Computed values

When a neutral vacant germanium site (Va$_{\mathrm{Ge}}$) in La$_{6}$SnGe (space group P4/mmm) (32-atom supercell, referenced to the pure elements) is calculated with r²SCAN, the E$_{form}$ is 3.27 eV.
We ran PBEsol on a neutral oxygen interstitial (O$_{\mathrm{i}}$) in CoPdO$_{3}$ (space group R$\bar{3}$) (40-atom supercell, referenced to the pure elements) and found that its E$_{form}$ is 2.34 eV.